formula; space group; case; method; remark; result
clean (111) surface of gold; -; "band of the antisymmetric N-C stretch of CH3 bonded to N (mixed with the rock of CH3 bonded to N; one mode per cell) at the reacting site after the step SiMe3(NMe2) → SiMe3* + NMe2*, 1.2 nm² supercell"; r²SCAN+rVV10; "such values missed their lab check in r2SCAN+rVV10; the real surface's full reconstruction is left out; the product may have lower forms"; "harmonic wavenumber 1146 cm-1; harmonic wavenumber with D in place of H 1132 cm-1"
MgO; Fm-3m; B on Mg's site next to F on O's site, charge +2, Cs symmetry, local vibrational mode: the highest of 4; r²SCAN; its lab check passed, but had no case like this; "harmonic wavenumber 1167 cm-1; harmonic wavenumber (¹⁰B in place of ¹¹B at the defect's B) 1209 cm-1; harmonic wavenumber (¹⁸O in place of ¹⁶O at an O 1.40 Å from the defect's B) 1157 cm-1"
clean (111) surface of iridium; -; "band of the rock of CH2 bonded to C and Ir (mixed with the rock of CH3 bonded to C; one mode per cell) at the reacting site before the step Et* + H* → C2H6 (earlier: C2H6 dissociates at a bond to H), 1.0 nm² supercell"; PBEsol; such values missed their lab check in r2SCAN+rVV10; harmonic wavenumber 633 cm-1
Si(100)-(2×1), with one H on each dimer atom; -; band of the umbrella of CH3 bonded to C (2 modes per cell) at the reacting site after the step Si-H* + Hf(MeCp)2Me(OMe) → Si-Hf(MeCp)2(OMe)* + CH4, 1.2 nm² cell; PBEsol; the product may have lower forms; harmonic wavenumber (intensity-weighted mean) 1339 cm-1